[DFT-PBEsol] orthorhombic PbCoGdSi2 (#39), pressurized to 10 GPa: average volume per atom = 17.0 Å³/atom
[PET-OMat-S (machine-learned potential)] tetragonal Ta2Mn2CSi2 (#139): average volume per atom = 12.8 Å³/atom